Compound	System	Method	Remark	Result
Cu at the (10-11)[1-210] symmetric tilt grain boundary in hcp Ru	substituting for Ru, 2.53 solute atoms per nm²	PBEsol + Landauer transport	the same calculation in r2SCAN missed its lab check on pure metals' clean boundaries; may not be converged	ΔRA relative to the clean boundary 0.195 fΩ m²; resistance–area product (RA) 0.478 fΩ m²; average electron reflection coefficient 43.6 %; conductance per area from the Landauer formula 0.9110 ×10¹⁵ S/m²
the reaction Rh(CO)3* → Rh(CO)2* + CO* on Rh(111)	-	RPBE//rev-vdW-DF2	this method puts whole depositions too far uphill	ΔEr (each adsorbed species calculated separately) -0.17 eV
H* on clean NiAl(110)	coverage 1.08 per nm²	RPBE	-	closest bonding distance of adsorbate H to surface Ni 1.71 Å
Si(111) with one H bonded to every outermost Si atom	etch step (*Si)3SiH + HCl(g) → (*Si)2SiHCl + *SiH (HCl breaking the Si-Si back bond), 1.15 nm² cell	rev-vdW-DF2//r2SCAN+rVV10	r2SCAN+rVV10 missed its lab check on barriers	activation energy from the adsorbed state 1.63 eV; TS energy relative to separated reactants 1.49 eV; reverse barrier 1.47 eV; overall activation energy, taken as the largest climb from any state to a later one 1.63 eV
Zn at the Σ17 (530)/[001] STGB of body-centered cubic Mo	substituting on the most open Mo site, one solute atom per 0.87 nm²	r²SCAN	this method missed its lab check	segregation energy relative to a substitutional site in bulk Mo (negative = favorable segregation) -0.17 eV
gas-phase dissociative electron attachment e⁻ + InMe2(CH2SiMe3) → InMe(CH2SiMe3)⁻ + CH3	-	ωB97M-V//ωB97X-D3(BJ)	not checked against measurements	0 K thermochemical limit for the reaction 1.28 eV
gas-phase dissociative ionization e⁻ + GeH2(NMe2)2 → GeH2(NMe2) + NMe2⁺ + 2 e⁻	-	B2GP-PLYP-D3(BJ)//ωB97X-D3(BJ)	not checked against measurements; a ground state's spin is unsure; the ion is taken intact, though it has a lower isomer	0 K thermochemical limit for the reaction 11.84 eV
surface reaction CH2CH2OH_ads → CH2CHOH_ads + H_ads on single-crystal Cu(111)	-	harmonic transition-state theory on RPBE//rev-vdW-DF2	-	200 °C forward rate constant, log10(k/s⁻¹) 4.8; 300 °C forward rate constant, log10(k/s⁻¹) 6.3; 400 °C forward rate constant, log10(k/s⁻¹) 7.4; base-10 logarithm of the per-site reverse rate constant in s⁻¹ at 300 °C and unit coverages 5.0